First-principles data

tetragonal NbVO₅ [P4/nmm, #129] by G0W0+BSE → exciton binding energy (lowest direct state) 0.542 eV, index of refraction at 589 nm (excitons included) 2.394
monoclinic C₆H₅N₃OSe [P2₁, #4], at 6 GPa by HSE06+BSE → exciton binding energy (lowest direct state) 1.365 eV, E_X (lowest bright state) 2.297 eV
monoclinic C₈H₁₀P₂ [P2₁/c, #14], at 4 GPa by HSE06+BSE → exciton binding energy (lowest direct state) 1.345 eV, E_X (lowest bright state) 3.024 eV, index of refraction at 589 nm (excitons included) 2.155
orthorhombic BNH₅I [Cmc2₁, #36] by HSE06+BSE → exciton binding energy (lowest direct state) 1.380 eV, E_X (lowest bright state) 4.524 eV, strong-absorption onset (α = 10 μm⁻¹) 4.709 eV, optical reflectance for 589 nm light 9.993 %, n(589 nm) 1.925
face-centered cubic Ar, at 4.5 GPa by HSE06+BSE → exciton binding energy (lowest direct state) 1.509 eV, E_X (lowest bright state) 9.420 eV, index of refraction at 589 nm (excitons included) 1.566 [observed: Ar (solid, Fm-3m) at ambient pressure: exciton binding energy = 2.1 eV (single crystal, n=1 Frenkel exciton), refractive index = 1.291 (at 589 nm, 20 K)]
monoclinic C₇H₆N₂ [P2₁, #4], at 0.5 GPa by HSE06+BSE → exciton binding energy (lowest direct state) 1.281 eV, E_X (lowest bright state) 3.196 eV, index of refraction at 589 nm (excitons included) 1.970
monoclinic C [C2/m, #12] by HSE06+BSE → exciton binding energy (lowest direct state) 0.304 eV, index of refraction at 589 nm (excitons included) 2.415 [observed: C (diamond, Fd-3m): exciton binding energy = 80 meV, refractive index = 2.417 (visible light)]
monoclinic LuScTa₂O₈ [P2, #3] by HSE06+BSE (remark: doubtful) → exciton binding energy (lowest direct state) 0.886 eV, E_X (lowest bright state) 5.191 eV, index of refraction at 589 nm (excitons included) 2.161
MgGaF5 [C2/c], -3.6% biaxial strain in the (100) plane by G0W0+BSE → exciton binding energy (lowest direct state) 1.944 eV, E_X (lowest bright state) 9.230 eV, index of refraction at 589 nm (excitons included) 1.413
rhombohedral LiLuS₂ [R3̄m, #166], -1.5% equibiaxial strain in (0001) by HSE06+BSE (remark: doubtful) → exciton binding energy (lowest direct state) 0.466 eV, E_X (lowest bright state) 3.649 eV, index of refraction at 589 nm (excitons included) 2.648
orthorhombic GeO₂ [Ama2, #40] by HSE06+BSE → exciton binding energy (lowest direct state) 1.227 eV, E_X (lowest bright state) 4.635 eV, strong-absorption onset (α = 10 μm⁻¹) 4.760 eV, optical reflectance for 589 nm light 6.931 %, n(589 nm) 1.715 [observed: GeO2 (crystalline, 4-coordinated Ge, P3121): refractive index = 1.708 (at 589 nm, mean over crystal directions if anisotropic)]
orthorhombic BaMgF₄ [Cmcm, #63], uniaxial [010] strain of +2% by HSE06+BSE → exciton binding energy (lowest direct state) 1.449 eV, E_X (lowest bright state) 7.817 eV, index of refraction at 589 nm (excitons included) 1.536 [observed: unstrained BaMgF4 (Cmc21): refractive index = 1.45 (at 530 nm, least principal value)]
tetragonal K₂NaLaF₆ [I4/m, #87] by HSE06+BSE (remark: doubtful) → exciton binding energy (lowest direct state) 2.777 eV, E_X (lowest bright state) 6.530 eV, index of refraction at 589 nm (excitons included) 1.482
triclinic C₄H₄Br₂ [P1̄, #2] by G0W0+BSE → exciton binding energy (lowest direct state) 0.871 eV, E_X (lowest bright state) 4.666 eV, index of refraction at 589 nm (excitons included) 1.810
orthorhombic TlVF₈ [Amm2, #38], uniaxial [001] strain of +1% by G0W0+BSE → exciton binding energy (lowest direct state) 2.419 eV, E_X (lowest bright state) 3.593 eV
monoclinic Na₃TaF₈ [C2/c, #15], at 4 GPa by evGW0+BSE → exciton binding energy (lowest direct state) 3.330 eV, E_X (lowest bright state) 8.130 eV, index of refraction at 589 nm (excitons included) 1.460